DFT results

r2SCAN meta-GGA gives Zn5RhLa2 [Cmcm] a bare conduction-electron plasma energy E_p of 3.10 eV, a minimum unscreened ħω_p over polarizations of 2.34 eV, a lowest volume plasmon energy E_p of 12.49 eV, a localized surface plasmon resonance quality factor −ε_1/ε_2 at 633 nm of 0.54, a solar energy absorption of an opaque layer of 33 % and a luminous transmittance of a 10 nm thick film of 27 %.
r2SCAN meta-GGA predicts that AuIrCa4 [C2/c] has a bare conduction-electron plasma energy E_p of 2.58 eV, a minimum unscreened ħω_p over polarizations of 2.29 eV, a lowest volume plasmon energy E_p of 10.71 eV, a localized surface plasmon resonance quality factor −ε_1/ε_2 at 633 nm of 0.52, a solar energy absorption of an opaque layer of 42 % and a luminous transmittance of a 10 nm thick film of 40 %.
r2SCAN meta-GGA predicts that Sn6Rh6Ca [Immm] has a bare conduction-electron plasma energy E_p of 4.06 eV, a minimum unscreened ħω_p over polarizations of 1.90 eV, a lowest volume plasmon energy E_p of 15.44 eV, a solar energy absorption of an opaque layer of 44 %, a luminous transmittance of a 10 nm thick film of 29 % and a width of the energy range where the principal components of Re ε differ in sign of 0.69 eV.
r2SCAN meta-GGA predicts that PdCoNb [Cmcm] has a bare conduction-electron plasma energy E_p of 3.45 eV, a minimum unscreened ħω_p over polarizations of 3.07 eV, a lowest volume plasmon energy E_p of 12.06 eV, a solar energy absorption of an opaque layer of 42 %, a luminous transmittance of a 10 nm thick film of 14 % and a width of the energy range where the principal components of Re ε differ in sign of 0.00 eV.
r2SCAN meta-GGA predicts that AlAuSr [P213] has a bare conduction-electron plasma energy E_p of 2.56 eV, a lowest volume plasmon energy E_p of 9.85 eV, a localized surface plasmon resonance quality factor −ε_1/ε_2 at 633 nm of 0.32, a solar energy absorption of an opaque layer of 42 %, a luminous transmittance of a 10 nm thick film of 29 % and an average imaginary part of the interband relative permittivity (800–2500 nm) of 33.
r2SCAN meta-GGA predicts that Ru3Ta [Imm2] has a bare conduction-electron plasma energy E_p of 5.87 eV, a minimum unscreened ħω_p over polarizations of 4.40 eV, a lowest volume plasmon energy E_p of 10.88 eV, a localized surface plasmon resonance quality factor −ε_1/ε_2 at 633 nm of 0.01, a solar energy absorption of an opaque layer of 32 % and a luminous transmittance of a 10 nm thick film of 9 %.
r2SCAN meta-GGA predicts that SnPdBiO6 [P-31c] has a bare conduction-electron plasma energy E_p of 1.93 eV, a minimum unscreened ħω_p over polarizations of 1.83 eV, a lowest volume plasmon energy E_p of 0.74 eV, a transparency bandwidth above the plasmon resonance of 0.00 eV, a solar energy absorption of an opaque layer of 74 % and a luminous transmittance of a 10 nm thick film of 57 %.
r2SCAN meta-GGA predicts that In5Y3 [Cmmm] has a bare conduction-electron plasma energy E_p of 3.91 eV, a minimum unscreened ħω_p over polarizations of 3.82 eV, a lowest volume plasmon energy E_p of 12.31 eV, a localized surface plasmon resonance quality factor −ε_1/ε_2 at 633 nm of 0.14, a solar energy absorption of an opaque layer of 37 % and a luminous transmittance of a 10 nm thick film of 21 %.
r2SCAN meta-GGA gives AuPd2Ba2 [Immm] a bare conduction-electron plasma energy E_p of 3.21 eV, a minimum unscreened ħω_p over polarizations of 2.19 eV, a lowest volume plasmon energy E_p of 19.71 eV, a solar energy absorption of an opaque layer of 53 %, a luminous transmittance of a 10 nm thick film of 41 % and a width of the energy range where the principal components of Re ε differ in sign of 0.00 eV.
r2SCAN meta-GGA gives MoCrB [Pnma] a bare conduction-electron plasma energy E_p of 4.36 eV, a minimum unscreened ħω_p over polarizations of 4.04 eV, a solar energy absorption of an opaque layer of 38 %, a luminous transmittance of a 10 nm thick film of 18 %, a width of the energy range where the principal components of Re ε differ in sign of 0.00 eV and an average imaginary part of the interband relative permittivity (800–2500 nm) of 51.
r2SCAN meta-GGA gives Zr2NiSi2 [C2/m] a bare conduction-electron plasma energy E_p of 2.83 eV, a minimum unscreened ħω_p over polarizations of 2.60 eV, a lowest volume plasmon energy E_p of 18.35 eV, a solar energy absorption of an opaque layer of 48 %, a luminous transmittance of a 10 nm thick film of 26 % and a width of the energy range where the principal components of Re ε differ in sign of 0.00 eV.
r2SCAN meta-GGA gives AlInAu2Pd2Hf2 [P-4m2] a bare conduction-electron plasma energy E_p of 4.88 eV, a minimum unscreened ħω_p over polarizations of 4.63 eV, a lowest volume plasmon energy E_p of 13.18 eV, a localized surface plasmon resonance quality factor −ε_1/ε_2 at 633 nm of 0.22, a solar energy absorption of an opaque layer of 45 % and a luminous transmittance of a 10 nm thick film of 37 %.
r2SCAN meta-GGA gives InVRu2 [P4/mmm] a bare conduction-electron plasma energy E_p of 3.05 eV, a minimum unscreened ħω_p over polarizations of 2.04 eV, a lowest volume plasmon energy E_p of 14.35 eV, a solar energy absorption of an opaque layer of 42 %, a luminous transmittance of a 10 nm thick film of 12 % and a width of the energy range where the principal components of Re ε differ in sign of 0.00 eV.
r2SCAN meta-GGA gives In5PtY [P4/mmm] a bare conduction-electron plasma energy E_p of 5.57 eV, a minimum unscreened ħω_p over polarizations of 4.22 eV, a lowest volume plasmon energy E_p of 12.10 eV, a localized surface plasmon resonance quality factor −ε_1/ε_2 at 633 nm of 0.11, a solar energy absorption of an opaque layer of 35 % and a luminous transmittance of a 10 nm thick film of 17 %.
r2SCAN meta-GGA predicts that Al2Zn2Cu5 [C2/m] has a bare conduction-electron plasma energy E_p of 7.84 eV, a minimum unscreened ħω_p over polarizations of 6.78 eV, a lowest volume plasmon energy E_p of 15.23 eV, a localized surface plasmon resonance quality factor −ε_1/ε_2 at 633 nm of 0.45, a solar energy absorption of an opaque layer of 28 % and a luminous transmittance of a 10 nm thick film of 24 %.
r2SCAN meta-GGA predicts that ReHfSi [P-62m] has a bare conduction-electron plasma energy E_p of 2.35 eV, a minimum unscreened ħω_p over polarizations of 1.77 eV, a lowest volume plasmon energy E_p of 21.81 eV, a solar energy absorption of an opaque layer of 52 %, a luminous transmittance of a 10 nm thick film of 16 % and a width of the energy range where the principal components of Re ε differ in sign of 0.00 eV.
r2SCAN meta-GGA predicts that CaSc2Ru [P4/mmm] has a bare conduction-electron plasma energy E_p of 3.32 eV, a minimum unscreened ħω_p over polarizations of 2.83 eV, a lowest volume plasmon energy E_p of 11.85 eV, a localized surface plasmon resonance quality factor −ε_1/ε_2 at 633 nm of 0.05, a solar energy absorption of an opaque layer of 48 % and a luminous transmittance of a 10 nm thick film of 36 %.
r2SCAN meta-GGA gives RhCoHfMg [F-43m] a bare conduction-electron plasma energy E_p of 4.02 eV, a lowest volume plasmon energy E_p of 14.74 eV, a solar energy absorption of an opaque layer of 46 %, a luminous transmittance of a 10 nm thick film of 27 % and an average imaginary part of the interband relative permittivity (800–2500 nm) of 26.
r2SCAN meta-GGA gives Ga3Rh2Y3 [Cmcm] a bare conduction-electron plasma energy E_p of 2.88 eV, a minimum unscreened ħω_p over polarizations of 1.98 eV, a lowest volume plasmon energy E_p of 14.05 eV, a localized surface plasmon resonance quality factor −ε_1/ε_2 at 633 nm of 0.16, a solar energy absorption of an opaque layer of 44 % and a luminous transmittance of a 10 nm thick film of 31 %.
r2SCAN meta-GGA gives Gd4BC2Br3 [P21/m] a bare conduction-electron plasma energy E_p of 1.86 eV, a minimum unscreened ħω_p over polarizations of 0.45 eV, a lowest volume plasmon energy E_p of 16.67 eV, a solar energy absorption of an opaque layer of 73 %, a luminous transmittance of a 10 nm thick film of 62 % and a width of the energy range where the principal components of Re ε differ in sign of 0.15 eV.
r2SCAN meta-GGA predicts that Sn2CuRhLa [P21/m] has a bare conduction-electron plasma energy E_p of 4.61 eV, a minimum unscreened ħω_p over polarizations of 3.55 eV, a lowest volume plasmon energy E_p of 13.24 eV, a localized surface plasmon resonance quality factor −ε_1/ε_2 at 633 nm of 0.22, a solar energy absorption of an opaque layer of 42 % and a luminous transmittance of a 10 nm thick film of 37 %.
r2SCAN meta-GGA predicts that PtIrNbTa [Pmmm] has a bare conduction-electron plasma energy E_p of 7.03 eV, a minimum unscreened ħω_p over polarizations of 6.98 eV, a lowest volume plasmon energy E_p of 13.81 eV, a solar energy absorption of an opaque layer of 38 %, a luminous transmittance of a 10 nm thick film of 14 % and a width of the energy range where the principal components of Re ε differ in sign of 0.00 eV.
r2SCAN meta-GGA predicts that SnGa2Au2 [P63/mmc] has a bare conduction-electron plasma energy E_p of 6.50 eV, a minimum unscreened ħω_p over polarizations of 4.68 eV, a lowest volume plasmon energy E_p of 13.59 eV, a localized surface plasmon resonance quality factor −ε_1/ε_2 at 633 nm of 0.57, a solar energy absorption of an opaque layer of 25 % and a luminous transmittance of a 10 nm thick film of 13 %.
r2SCAN meta-GGA gives SnRu4Sc5 [P4/mmm] a bare conduction-electron plasma energy E_p of 5.12 eV, a minimum unscreened ħω_p over polarizations of 2.83 eV, a lowest volume plasmon energy E_p of 11.71 eV, a solar energy absorption of an opaque layer of 43 %, a luminous transmittance of a 10 nm thick film of 28 % and a width of the energy range where the principal components of Re ε differ in sign of 0.00 eV.
r2SCAN meta-GGA predicts that SnZn2Mg3 [P4/mmm] has a bare conduction-electron plasma energy E_p of 8.74 eV, a minimum unscreened ħω_p over polarizations of 7.74 eV, a lowest volume plasmon energy E_p of 12.28 eV, a localized surface plasmon resonance quality factor −ε_1/ε_2 at 633 nm of 1.3, a solar energy absorption of an opaque layer of 15 % and a luminous transmittance of a 10 nm thick film of 18 %.
r2SCAN+rVV10 predicts that HfScBa2S6 [Fm-3m] has a bare conduction-electron plasma energy E_p of 2.26 eV, a lowest volume plasmon energy E_p of 0.95 eV, a transparency bandwidth above the plasmon resonance of 1.03 eV, a solar energy absorption of an opaque layer of 75 %, a luminous transmittance of a 10 nm thick film of 71 % and an average imaginary part of the interband relative permittivity (800–2500 nm) of 0.56.
r2SCAN meta-GGA gives ZnPt12Mg3 [P4/mmm] a bare conduction-electron plasma energy E_p of 5.84 eV, a minimum unscreened ħω_p over polarizations of 5.49 eV, a lowest volume plasmon energy E_p of 20.20 eV, a localized surface plasmon resonance quality factor −ε_1/ε_2 at 633 nm of 0.31, a solar energy absorption of an opaque layer of 30 % and a luminous transmittance of a 10 nm thick film of 16 %.
r2SCAN meta-GGA predicts that Ni6Ca2GeC [R-3m] has a bare conduction-electron plasma energy E_p of 2.72 eV, a minimum unscreened ħω_p over polarizations of 2.66 eV, a lowest volume plasmon energy E_p of 12.99 eV, a localized surface plasmon resonance quality factor −ε_1/ε_2 at 633 nm of 0.42, a solar energy absorption of an opaque layer of 40 % and a luminous transmittance of a 10 nm thick film of 38 %.
r2SCAN meta-GGA gives Ag4CaAs2 [R-3m] a bare conduction-electron plasma energy E_p of 1.69 eV, a lowest volume plasmon energy E_p of 11.99 eV, a solar energy absorption of an opaque layer of 56 %, a luminous transmittance of a 10 nm thick film of 22 %, a width of the energy range where the principal components of Re ε differ in sign of 0.00 eV and an average imaginary part of the interband relative permittivity (800–2500 nm) of 6.9.
r2SCAN meta-GGA gives Ga2AuPdBa [P4/nmm] a bare conduction-electron plasma energy E_p of 4.37 eV, a minimum unscreened ħω_p over polarizations of 3.35 eV, a lowest volume plasmon energy E_p of 10.78 eV, a localized surface plasmon resonance quality factor −ε_1/ε_2 at 633 nm of 0.98, a solar energy absorption of an opaque layer of 31 % and a luminous transmittance of a 10 nm thick film of 32 %.
r2SCAN meta-GGA gives PuSe [R-3m] a bare conduction-electron plasma energy E_p of 0.97 eV, a minimum unscreened ħω_p over polarizations of 0.54 eV, a lowest volume plasmon energy E_p of 12.77 eV, a localized surface plasmon resonance quality factor −ε_1/ε_2 at 633 nm of 0.18, a solar energy absorption of an opaque layer of 54 % and a luminous transmittance of a 10 nm thick film of 55 %.
r2SCAN meta-GGA predicts that IrRuSrGe2 [I-4m2] has a bare conduction-electron plasma energy E_p of 3.71 eV, a minimum unscreened ħω_p over polarizations of 3.21 eV, a lowest volume plasmon energy E_p of 14.41 eV, a solar energy absorption of an opaque layer of 54 %, a luminous transmittance of a 10 nm thick film of 34 % and a width of the energy range where the principal components of Re ε differ in sign of 0.00 eV.